Within r2SCAN+U, Y16VMo15O48 [P-1] is found to have a volume of 12 Å³ per atom.